DFT results

r2SCAN-L predicts that Pt₃S₄ [Pm3̄n, No. 223] (remark: doubtful: it includes the strain energy of another functional's geometry) has an E_form of -0.18 eV per atom. r2SCAN+D3(BJ) predicts that a sheet of IrNi₃Se₈ [P3̄m1, No. 164] (1-layer slab) has an E_form of -0.20 eV per atom. OFR2 gives Zn₆Se₅Te [P31m, No. 157] (remark: doubtful: it includes the strain energy of another functional's geometry) an E_form of -0.69 eV per atom. DFT (PBEsol) gives BeCdSi₂P₄ [I4̄, No. 82] an E_form of -0.25 eV per atom. hybrid DFT (HSE06) gives V3Mo5N8 [P-6m2] an E_form of -0.68 eV per atom. DFT (PBEsol) gives alpha-Si₃N₄ [P31c, No. 159] an E_form of -1.22 eV per atom. In experiments on Si3N4 (P31c), the formation enthalpy is -828.9 kJ/mol (α). SCAN+rVV10 predicts that MgZn₂Al₃Sb₃Te₃ [Cm, No. 8] has an E_form of -0.38 eV per atom. hybrid DFT (HSE06) predicts that MgTi₂C [R3m, No. 160] (remark: doubtful: it includes the strain energy of another functional's geometry) has an E_form of -0.56 eV per atom. DFT (PBEsol) gives Hg₂AlGa₃Se₄ [Cm, No. 8] an E_form of -0.42 eV per atom. MACE-MPA-0 (machine-learned potential) gives RuInSn [P4/mbm, No. 127] an E_form of -0.10 eV per atom. optB88-vdW gives Hf3Ti2S5Se5 [Cm] (remark: doubtful: it includes the strain energy of another functional's geometry) an E_form of -1.54 eV per atom. DFT (PBEsol) gives Sc6Zn6Sn2Si [C2/m] an E_form of -0.49 eV per atom.